[RPBE on r²SCAN+rVV10 geometries] wurtzite AlN(0001) capacitor with shorted IrAl(110) electrodes, 8 cation planes thick, CsCl-type IrAl strained to fit the film, abrupt single-domain model, polarized from bottom to top, with one N vacancy in the outermost layer at the bottom interface, one per 83 Å², neutral cell (remark: not checked against measurements; the electrode is strained by up to 5.8%; an electrode reconstructed): defect formation energy of the vacancy (chemical potential from N2 at 0 K, no correction applied) = 1.74 eV
[PBEsol with a finer k-mesh on r²SCAN+rVV10 geometries] W(110)/wz-AlN(0001)/W(110) heterostructure under short-circuit conditions, 8 cation planes thick, bcc W strained to fit the film, abrupt single-domain model, polarized from bottom to top, with one N vacancy in the layer of cation plane 5 from the bottom, one per 42 Å², neutral cell (remark: not checked against measurements): defect formation energy of the vacancy (chemical potential from N2 at 0 K, no correction applied) = 5.34 eV